Calculated properties

Compound  Space group  System  Method  Closest carbon–indium distance, charge state -1 [angstrom]  Distance of the C atom from the lattice site, charge -1 [angstrom]
zinc-blende AsIn  F$\bar{4}$3m  carbon at the arsenic position  HSE06  2.25  0.01